Relaxed structures from a DFT study of Pd on Ge's site at the 30° Shockley partial in Ge (Fd-3m)

They can include metastable forms and reference structures, such as a clean host or a free molecule. Learned potentials proposed many of the starting structures, and made any amorphous part.

The defect in the dipole's cell (Ge575Pd), relaxed in r2SCAN:
576
Lattice="21.4749 -19.7064 0.976 20.3655 19.7064 -0.8394 0 0 16.0607" pbc="T T T"
Ge 12.512 9.429 -0.352
Ge 28.775 10.25 -0.276
Ge 17.226 6.147 -0.172
Ge 26.5 6.96 -0.186
Ge 19.525 9.418 -0.157
Ge 26.475 9.41 -0.196
Ge 14.842 10.269 -0.247
Ge 14.859 12.755 -0.246
Ge 21.95 2.859 -0.056
Ge 17.281 3.687 -0.099
Ge 24.253 3.683 -0.08
Ge 24.194 6.138 -0.136
Ge 19.549 6.959 -0.139
Ge 21.846 10.234 -0.149
Ge 21.85 12.693 -0.12
Ge 17.208 13.538 -0.146
Ge 24.166 13.512 -0.143
Ge 17.259 16.002 -0.071
Ge 24.2 15.97 -0.076
Ge 19.605 16.816 -0.031
Ge 19.756 -0.416 0.083
Ge 15.201 0.405 0.072
Ge 22.057 0.404 0.06
Ge 12.936 -0.43 0.154
Ge 12.97 -2.9 0.288
Ge 26.905 -2.867 0.255
Ge 29.332 -6.947 0.416
Ge 31.679 -3.583 0.445
Ge 10.747 -6.301 0.465
Ge 31.665 -6.082 0.51
Ge 10.74 -3.895 0.462
Ge 8.411 -7.024 0.587
Ge 6.138 -2.897 0.704
Ge 34.044 -2.777 0.828
Ge 6.199 -0.412 0.881
Ge 3.943 0.427 0.98
Ge 41.264 -0.418 1.107
Ge 38.974 0.434 1.162
Ge 4.229 2.885 1.207
Ge 6.599 3.686 1.284
Ge 34.272 -0.332 1.35
Ge 6.647 6.154 1.368
Ge 34.555 3.827 1.56
Ge 34.579 6.25 1.579
Ge 8.996 6.94 1.576
Ge 11.346 10.273 1.628
Ge 32.261 3.011 1.745
Ge 13.712 6.138 1.738
Ge 29.963 7.01 1.683
Ge 29.946 9.449 1.702
Ge 9.597 -0.653 1.799
Ge 11.435 2.81 1.752
Ge 13.756 3.671 1.827
Ge 27.673 6.152 1.81
Ge 16.038 6.97 1.812
Ge 16.022 9.44 1.778
Ge 18.355 10.245 1.841
Ge 25.316 10.226 1.821
Ge 25.313 12.676 1.845
Ge 18.464 2.861 1.932
Ge 25.427 2.864 1.928
Ge 20.776 3.679 1.94
Ge 27.72 3.697 1.866
Ge 20.717 6.136 1.878
Ge 23.031 6.954 1.871
Ge 23.005 9.409 1.856
Ge 18.365 12.708 1.866
Ge 20.695 13.521 1.894
Ge 30.103 -0.387 2.037
Ge 25.566 0.409 2.019
Ge 20.743 15.981 1.968
Ge 23.067 16.806 1.955
Ge 16.292 -0.419 2.132
Ge 23.264 -0.417 2.058
Ge 11.749 0.383 2.134
Ge 18.594 0.407 2.088
Ge 18.765 -16.806 2.215
Ge 21.089 -15.983 2.184
Ge 21.074 -3.687 2.205
Ge 16.424 -2.875 2.224
Ge 23.389 -2.871 2.207
Ge 21.14 -13.523 2.256
Ge 16.529 -12.671 2.323
Ge 23.466 -12.707 2.268
Ge 16.529 -10.225 2.343
Ge 23.483 -10.245 2.297
Ge 18.841 -9.411 2.298
Ge 25.812 -9.432 2.341
Ge 18.816 -6.958 2.281
Ge 25.801 -6.968 2.318
Ge 21.13 -6.142 2.267
Ge 14.13 -3.709 2.294
Ge 28.092 -3.68 2.31
Ge 14.174 -6.163 2.351
Ge 28.129 -6.146 2.395
Ge 9.581 -3.01 2.437
Ge 30.411 -2.819 2.381
Ge 32.25 0.653 2.385
Ge 30.493 -10.28 2.503
Ge 11.897 -9.456 2.468
Ge 11.882 -7.018 2.486
Ge 32.842 -6.946 2.551
Ge 7.255 -6.219 2.614
Ge 35.187 -6.143 2.748
Ge 7.275 -3.78 2.657
Ge 35.231 -3.671 2.818
Ge 7.571 0.373 2.806
Ge 37.601 -2.881 2.933
Ge 2.818 -0.427 2.976
Ge 0.532 0.419 3.038
Ge 37.883 -0.424 3.175
Ge 35.631 0.417 3.295
Ge 7.797 2.821 3.273
Ge 35.699 2.9 3.486
Ge 10.175 6.078 3.619
Ge 33.424 7.037 3.601
Ge 10.17 3.581 3.684
Ge 31.1 3.893 3.714
Ge 31.093 6.299 3.709
Ge 12.51 6.936 3.717
Ge 12.514 9.421 3.664
Ge 28.791 10.236 3.741
Ge 17.22 6.14 3.837
Ge 26.511 6.965 3.827
Ge 26.48 9.416 3.818
Ge 14.85 10.243 3.779
Ge 14.87 12.717 3.793
Ge 14.953 2.853 3.88
Ge 28.874 2.892 3.877
Ge 17.276 3.679 3.915
Ge 24.26 3.682 3.934
Ge 24.204 6.138 3.877
Ge 19.543 6.957 3.874
Ge 19.524 9.417 3.852
Ge 21.845 10.235 3.864
Ge 21.855 12.695 3.89
Ge 17.21 13.521 3.882
Ge 24.176 13.514 3.868
Ge 24.22 15.973 3.932
Ge 28.91 0.422 4.013
Ge 21.957 2.862 3.958
Ge 17.26 15.982 3.965
Ge 19.599 16.807 3.995
Ge 19.803 -0.412 4.087
Ge 26.647 -0.415 4.083
Ge 15.079 0.401 4.12
Ge 22.103 0.408 4.065
Ge 22.217 -16.817 4.182
Ge 17.634 -15.967 4.245
Ge 24.557 -15.989 4.201
Ge 17.598 -3.692 4.232
Ge 24.563 -3.696 4.239
Ge 19.901 -2.867 4.202
Ge 12.77 -0.455 4.233
Ge 17.672 -13.513 4.309
Ge 24.619 -13.527 4.279
Ge 19.988 -12.698 4.274
Ge 26.958 -12.717 4.341
Ge 19.995 -10.24 4.302
Ge 22.315 -9.425 4.301
Ge 15.347 -6.966 4.348
Ge 22.294 -6.966 4.284
Ge 24.616 -6.154 4.308
Ge 17.653 -6.145 4.29
Ge 12.972 -2.903 4.311
Ge 26.878 -2.864 4.276
Ge 26.985 -10.247 4.363
Ge 15.369 -9.414 4.361
Ge 29.334 -6.951 4.428
Ge 13.066 -10.245 4.453
Ge 29.324 -9.435 4.481
Ge 10.701 -6.173 4.492
Ge 31.671 -6.096 4.52
Ge 10.683 -3.71 4.495
Ge 31.685 -3.601 4.454
Ge 8.407 -7.023 4.605
Ge 6.18 -2.928 4.709
Ge 34.072 -2.849 4.835
Ge 6.385 -0.46 4.828
Ge 4.079 0.404 4.948
Ge 32.31 0.644 4.946
Ge 41.222 -0.428 5.174
Ge 38.942 0.419 5.248
Ge 4.249 2.872 5.212
Ge 34.442 -0.424 5.266
Ge 6.612 3.674 5.279
Ge 6.654 6.144 5.372
Ge 34.585 3.781 5.513
Ge 32.291 2.994 5.62
Ge 34.593 6.218 5.572
Ge 9 6.933 5.585
Ge 11.343 10.264 5.642
Ge 29.944 9.455 5.749
Ge 11.402 2.79 5.781
Ge 13.738 3.649 5.847
Ge 13.701 6.119 5.757
Ge 27.664 6.157 5.836
Ge 16.036 6.941 5.828
Ge 29.955 7.019 5.756
Ge 16.031 9.403 5.792
Ge 25.314 10.222 5.837
Ge 30.269 -0.366 5.94
Ge 18.468 2.867 5.946
Ge 27.708 3.703 5.88
Ge 20.718 6.139 5.891
Ge 23.032 6.953 5.883
Ge 23.002 9.408 5.869
Ge 18.359 10.228 5.857
Ge 18.379 12.69 5.882
Ge 25.306 12.672 5.866
Ge 20.704 13.515 5.908
Ge 25.418 2.866 5.954
Ge 20.78 3.682 5.954
Ge 20.757 15.975 5.98
Ge 23.082 16.806 5.963
Ge 16.332 -0.419 6.1
Ge 23.234 -0.419 6.111
Ge 18.623 0.412 6.073
Ge 25.525 0.411 6.09
Ge 18.751 -16.814 6.233
Ge 21.076 -15.984 6.206
Ge 21.067 -3.69 6.223
Ge 16.43 -2.875 6.232
Ge 23.377 -2.874 6.225
Ge 21.132 -13.525 6.275
Ge 16.532 -12.679 6.332
Ge 23.458 -12.704 6.286
Ge 23.48 -10.242 6.313
Ge 18.838 -9.416 6.315
Ge 18.812 -6.962 6.301
Ge 25.804 -6.963 6.331
Ge 21.124 -6.146 6.285
Ge 14.137 -3.711 6.316
Ge 28.101 -3.667 6.317
Ge 11.572 0.355 6.256
Ge 16.527 -10.23 6.357
Ge 25.811 -9.429 6.358
Ge 14.18 -6.165 6.361
Ge 28.136 -6.138 6.403
Ge 30.433 -2.807 6.38
Ge 30.491 -10.287 6.516
Ge 11.897 -9.458 6.465
Ge 11.886 -7.022 6.455
Ge 32.834 -6.957 6.57
Ge 7.247 -6.227 6.637
Ge 9.546 -3 6.585
Ge 7.251 -3.789 6.706
Ge 35.181 -6.169 6.772
Ge 35.221 -3.698 6.851
Ge 2.877 -0.426 6.947
Ge 7.384 0.409 6.929
Ge 37.58 -2.893 6.961
Ge 0.584 0.413 7.026
Ge 37.739 -0.426 7.236
Ge 9.524 -0.647 7.258
Ge 7.76 2.841 7.307
Ge 35.449 0.441 7.364
Ge 35.652 2.908 7.506
Ge 10.164 6.077 7.638
Ge 33.439 7.001 7.609
Ge 10.151 3.585 7.706
Ge 31.161 3.698 7.71
Ge 31.143 6.16 7.714
Ge 12.504 6.929 7.732
Ge 12.512 9.41 7.676
Ge 26.499 6.961 7.849
Ge 26.473 9.411 7.836
Ge 14.857 10.208 7.784
Ge 28.774 10.25 7.762
Ge 14.889 12.667 7.787
Ge 14.966 2.854 7.893
Ge 28.874 2.89 7.883
Ge 17.281 3.688 7.933
Ge 17.225 6.147 7.86
Ge 24.193 6.138 7.897
Ge 19.548 6.959 7.892
Ge 19.525 9.418 7.874
Ge 21.846 10.233 7.882
Ge 21.85 12.692 7.911
Ge 17.218 13.506 7.889
Ge 24.166 13.511 7.888
Ge 29.091 0.443 7.972
Ge 21.95 2.86 7.978
Ge 24.254 3.684 7.955
Ge 17.278 15.968 7.971
Ge 24.2 15.968 7.956
Ge 19.614 16.803 8.005
Ge 19.758 -0.414 8.119
Ge 26.781 -0.414 8.068
Ge 15.201 0.405 8.102
Ge 22.061 0.405 8.099
Ge 22.225 -16.822 8.191
Ge 24.565 -15.995 8.206
Ge 24.565 -3.692 8.249
Ge 19.893 -2.87 8.22
Ge 12.935 -0.429 8.184
Ge 17.61 -15.988 8.264
Ge 17.659 -13.528 8.326
Ge 24.62 -13.534 8.287
Ge 19.977 -12.707 8.292
Ge 19.992 -10.247 8.317
Ge 22.312 -9.428 8.317
Ge 22.296 -6.968 8.297
Ge 24.619 -6.152 8.321
Ge 17.641 -6.148 8.308
Ge 17.589 -3.691 8.25
Ge 12.97 -2.899 8.319
Ge 26.885 -2.869 8.284
Ge 26.961 -12.73 8.35
Ge 26.983 -10.258 8.375
Ge 15.362 -9.428 8.377
Ge 15.335 -6.976 8.366
Ge 29.322 -6.96 8.441
Ge 13.054 -10.253 8.466
Ge 29.32 -9.443 8.493
Ge 10.745 -6.297 8.498
Ge 31.656 -6.104 8.535
Ge 10.739 -3.892 8.494
Ge 31.658 -3.608 8.468
Ge 8.409 -7.024 8.621
Ge 6.137 -2.899 8.735
Ge 34.034 -2.861 8.849
Ge 6.196 -0.413 8.912
Ge 3.938 0.424 9.013
Ge 41.253 -0.43 9.166
Ge 38.952 0.408 9.231
Ge 4.227 2.882 9.239
Ge 6.597 3.682 9.314
Ge 34.288 -0.432 9.376
Ge 6.643 6.148 9.398
Ge 34.572 3.733 9.578
Ge 34.591 6.184 9.6
Ge 8.993 6.93 9.605
Ge 29.969 6.998 9.724
Ge 29.948 9.441 9.738
Ge 11.34 10.251 9.653
Ge 9.596 -0.651 9.826
Ge 11.434 2.809 9.782
Ge 32.265 2.968 9.757
Ge 13.712 6.135 9.77
Ge 27.674 6.152 9.845
Ge 16.026 9.426 9.824
Ge 13.755 3.67 9.859
Ge 27.725 3.698 9.903
Ge 20.716 6.137 9.911
Ge 16.04 6.961 9.852
Ge 23.029 6.954 9.904
Ge 23.003 9.409 9.888
Ge 18.357 10.238 9.878
Ge 25.315 10.226 9.853
Ge 18.37 12.701 9.908
Ge 25.312 12.676 9.877
Ge 20.698 13.516 9.929
Ge 18.462 2.864 9.966
Ge 25.432 2.863 9.964
Ge 20.776 3.681 9.972
Ge 20.745 15.974 10.007
Ge 23.069 16.804 9.988
Ge 23.277 -0.417 10.1
Ge 30.127 -0.398 10.068
Ge 18.591 0.409 10.121
Ge 25.587 0.408 10.066
Ge 18.747 -16.828 10.245
Ge 21.075 -15.995 10.217
Ge 21.072 -3.689 10.237
Ge 23.387 -2.872 10.239
Ge 16.29 -0.418 10.163
Ge 11.747 0.383 10.165
Ge 21.129 -13.535 10.287
Ge 23.457 -12.715 10.299
Ge 23.475 -10.253 10.327
Ge 18.836 -9.421 10.328
Ge 18.814 -6.965 10.312
Ge 25.792 -6.977 10.345
Ge 21.128 -6.146 10.297
Ge 14.129 -3.708 10.324
Ge 28.073 -3.694 10.328
Ge 16.423 -2.874 10.255
Ge 16.526 -12.694 10.353
Ge 16.525 -10.241 10.372
Ge 25.805 -9.441 10.37
Ge 14.173 -6.163 10.381
Ge 28.119 -6.159 10.419
Ge 30.387 -2.84 10.399
Ge 32.297 0.608 10.402
Ge 30.486 -10.293 10.531
Ge 11.897 -9.457 10.497
Ge 11.882 -7.018 10.516
Ge 9.579 -3.007 10.467
Ge 32.832 -6.975 10.574
Ge 7.254 -6.218 10.647
Ge 35.195 -6.236 10.749
Ge 7.274 -3.779 10.689
Ge 35.244 -3.794 10.799
Ge 7.572 0.373 10.835
Ge 37.596 -2.924 10.962
Ge 2.819 -0.43 11.013
Ge 0.532 0.412 11.081
Ge 37.836 -0.467 11.259
Ge 7.798 2.821 11.304
Ge 35.527 0.276 11.409
Ge 35.669 2.803 11.546
Ge 33.436 7.015 11.615
Ge 10.171 3.581 11.715
Ge 31.133 3.85 11.748
Ge 10.174 6.078 11.651
Ge 31.111 6.266 11.742
Ge 12.51 6.936 11.749
Ge 12.511 9.422 11.697
Ge 26.48 9.416 11.85
Ge 14.845 10.246 11.821
Ge 28.791 10.234 11.772
Ge 14.863 12.724 11.834
Ge 14.951 2.854 11.912
Ge 28.89 2.891 11.912
Ge 17.218 6.141 11.878
Ge 24.205 6.138 11.909
Ge 19.542 6.957 11.908
Ge 26.511 6.965 11.86
Ge 19.524 9.416 11.889
Ge 21.845 10.234 11.898
Ge 21.856 12.694 11.925
Ge 17.206 13.523 11.92
Ge 24.176 13.513 11.901
Ge 21.958 2.862 11.99
Ge 17.274 3.68 11.951
Ge 24.262 3.681 11.966
Ge 17.251 15.986 12.01
Ge 24.221 15.972 11.965
Ge 19.592 16.806 12.027
Ge 19.802 -0.413 12.118
Ge 26.695 -0.418 12.129
Ge 22.103 0.407 12.096
Ge 28.978 0.426 12.062
Ge 22.212 -16.822 12.214
Ge 24.553 -15.993 12.232
Ge 19.901 -2.868 12.233
Ge 15.076 0.402 12.151
Ge 17.605 -16.01 12.28
Ge 17.657 -13.542 12.342
Ge 24.614 -13.532 12.309
Ge 19.976 -12.714 12.306
Ge 19.988 -10.25 12.332
Ge 22.31 -9.431 12.331
Ge 22.293 -6.97 12.314
Ge 24.617 -6.156 12.339
Ge 17.652 -6.147 12.319
Ge 17.597 -3.694 12.262
Ge 24.567 -3.695 12.27
Ge 12.971 -2.902 12.341
Ge 26.888 -2.871 12.308
Ge 12.767 -0.455 12.263
Ge 26.954 -12.724 12.371
Ge 26.978 -10.256 12.392
Ge 15.368 -9.419 12.388
Ge 15.346 -6.969 12.376
Ge 31.653 -3.648 12.44
Ge 13.069 -10.26 12.472
Ge 29.316 -9.451 12.509
Ge 29.317 -6.972 12.452
Ge 10.699 -6.171 12.52
Ge 31.65 -6.129 12.538
Ge 10.682 -3.708 12.525
Ge 8.407 -7.024 12.636
Ge 34.007 -2.82 12.637
Ge 6.181 -2.927 12.741
Ge 6.393 -0.46 12.857
Ge 4.089 0.405 12.976
Ge 32.498 0.573 13.006
Ge 41.213 -0.43 13.214
Ge 4.251 2.875 13.242
Ge 38.927 0.415 13.3
Ge 6.614 3.677 13.31
Ge 6.655 6.148 13.403
Pd 34.531 -0.625 13.468
Ge 34.6 3.792 13.562
Ge 34.597 6.227 13.597
Ge 9.002 6.939 13.616
Ge 32.322 2.94 13.665
Ge 11.345 10.278 13.673
Ge 11.403 2.792 13.813
Ge 13.701 6.124 13.79
Ge 29.963 7.008 13.779
Ge 16.024 9.422 13.836
Ge 29.947 9.447 13.774
Ge 13.738 3.652 13.879
Ge 27.718 3.7 13.912
Ge 20.719 6.138 13.922
Ge 27.669 6.154 13.865
Ge 16.032 6.954 13.867
Ge 23.032 6.953 13.913
Ge 23.003 9.407 13.901
Ge 18.356 10.234 13.892
Ge 25.314 10.223 13.867
Ge 18.374 12.696 13.919
Ge 25.307 12.672 13.897
Ge 20.701 13.517 13.94
Ge 30.355 -0.377 13.995
Ge 18.467 2.864 13.977
Ge 25.425 2.865 13.984
Ge 20.779 3.681 13.983
Ge 20.752 15.977 14.012
Ge 23.079 16.806 13.993
Ge 16.328 -0.42 14.128
Ge 23.242 -0.419 14.136
Ge 18.619 0.41 14.102
Ge 25.538 0.41 14.115
Ge 21.073 -15.982 14.237
Ge 18.749 -16.816 14.265
Ge 21.132 -13.522 14.306
Ge 23.459 -12.702 14.316
Ge 23.481 -10.24 14.343
Ge 18.841 -9.413 14.344
Ge 18.814 -6.96 14.33
Ge 21.127 -6.145 14.315
Ge 14.136 -3.712 14.345
Ge 21.07 -3.689 14.254
Ge 28.118 -3.67 14.344
Ge 16.428 -2.876 14.262
Ge 23.384 -2.873 14.257
Ge 11.573 0.356 14.289
Ge 16.536 -12.674 14.361
Ge 16.53 -10.226 14.385
Ge 25.813 -9.428 14.388
Ge 25.808 -6.962 14.362
Ge 14.179 -6.166 14.388
Ge 28.142 -6.142 14.433
Ge 30.463 -2.82 14.4
Ge 30.493 -10.28 14.547
Ge 11.898 -9.462 14.483
Ge 11.887 -7.025 14.478
Ge 32.828 -6.936 14.595
Ge 9.547 -2.999 14.616
Ge 7.247 -6.225 14.666
Ge 7.252 -3.788 14.736
Ge 35.152 -6.076 14.773
Ge 35.172 -3.546 14.811
Ge 37.555 -2.837 14.985
Ge 2.89 -0.426 14.971
Ge 0.604 0.418 15.046
Ge 7.388 0.412 14.96
Ge 9.527 -0.647 15.291
Ge 37.642 -0.358 15.256
Ge 7.763 2.845 15.337
Ge 35.33 0.629 15.372
Ge 35.681 3.015 15.599
Ge 33.437 7.02 15.63
Ge 10.154 3.591 15.737
Ge 31.174 3.694 15.737
Ge 10.167 6.086 15.67
Ge 31.149 6.159 15.74
Ge 12.505 6.943 15.764
Ge 14.967 2.853 15.923
Ge 28.886 2.885 15.913
Ge 29.104 0.437 15.992
Ge 26.785 -0.415 16.092
Ge 22.23 -16.817 16.218
Ge 24.569 -15.989 16.234
Ge 19.893 -2.87 16.249
Ge 17.639 -15.942 16.301
Ge 24.625 -13.528 16.316
Ge 19.992 -12.684 16.323
Ge 20.002 -10.23 16.348
Ge 22.321 -9.417 16.348
Ge 22.304 -6.959 16.329
Ge 17.642 -6.146 16.337
Ge 17.589 -3.691 16.279
Ge 24.578 -3.687 16.281
Ge 17.676 -13.494 16.357
Ge 26.966 -12.723 16.381
Ge 26.988 -10.251 16.406
Ge 15.363 -9.423 16.405
Ge 15.335 -6.973 16.394
Ge 24.627 -6.147 16.353
Ge 13.052 -10.24 16.489
Ge 29.325 -9.432 16.526
